{"compound": "ZrIrZn(130) surface", "space_group": "Cmcm", "method": "PET-MAD", "machine learning force field (MLFF) energy of nondissociative H₂ adsorption at MLFF-relaxed geometries [eV]": -0.30}
{"compound": "Pd₃S₄", "space_group": "R3̄m", "method": "r2SCAN+rVV10", "cell volume per atom [Å³/atom]": 17.3}
{"compound": "Ca₂Zr₃O₈", "space_group": "C2/m", "method": "HSE", "calculated bandgap [eV]": 5.46}
{"compound": "Mn3Pt5", "space_group": "Cmmm", "method": "r²SCAN", "net spin moment [Bohr magnetons per atom]": 0.54}
{"compound": "rock-salt TaC(100) surface", "method": "RPBE", "hydrogen adsorption energy calculated with the RPBE functional [eV]": 0.135}
{"compound": "HfRuB₂(101) surface", "space_group": "Pnma", "method": "r²SCAN", "work function Φ [eV]": 3.31}
{"compound": "Ba₂Nb₁₅O₃₂(0001) surface", "space_group": "R3̄", "method": "r²SCAN", "fluorine adsorption energy calculated with the r²SCAN functional [eV]": -2.843}
{"compound": "SrSbF₅", "space_group": "Pbcm", "method": "r2SCAN+rVV10", "E_form [eV/atom]": -3.31}
{"compound": "Nb₃B₂", "space_group": "P4/mbm", "method": "r²SCAN", "cell volume per atom [Å³/atom]": 12.7}
{"compound": "Ba3Pt8Tl", "space_group": "R3m", "system": "(01-15) surface", "method": "GGA-PBEsol", "E_surf [J/m²]": 1.15}
{"compound": "PbPtBr₆", "space_group": "C2/c", "system": "Pb-site Tl (Tl_Pb)", "method": "r2SCAN+rVV10, against HSE06's band edges", "distance of the deepest charge transition level from the closer band edge [eV]": 1.02, "donor CTL below the CB minimum [eV]": 1.58, "acceptor transition level of the dopant relative to the valence-band maximum [eV]": 1.02}
{"compound": "Nd₃FeO₆", "space_group": "Cmc2₁", "method": "r2SCAN, with HSE06's ε∞", "static ε_r": 14.4}
{"compound": "Sr3Ga2", "space_group": "C2/m", "method": "r2SCAN+rVV10", "E_form [eV/atom]": -0.37}
{"compound": "Dy₃Au₃P₄", "space_group": "I4̄3d", "method": "HSE", "remark": "4f levels left out", "calculated direct band gap [eV]": 1.62}
{"compound": "La₇CrTi₈Sb₈O₄₈", "space_group": "P312", "method": "r2SCANh", "E_form [eV/atom]": -2.77}
{"compound": "Ag₁₆InAl₁₅Se₈S₂₄(13̄2) surface", "space_group": "P1", "method": "r²SCAN", "E_surf [J/m²]": 0.51}